DFT results

| compound | case | theory | remark | harmonic wavenumber [cm^-1] |
|---|---|---|---|---|
| α-cristobalite SiO2(101) surface with 4.9 single silanol groups per nm² | band of the symmetric Si-Cl stretch of Cl bonded to Si (one mode per cell) at the reacting site after the step O-SiMe3* + SiCl4 → O-SiCl3* + SiMe3Cl (earlier: SiMe3(NMe2) binds at O-H and loses NMe2 as HNMe2), 1.6 nm² cell | HSE06-D3(BJ) | such values missed their lab check in r2SCAN+rVV10; the product may have lower forms; less sure, as it couples to atoms that were held | 460 |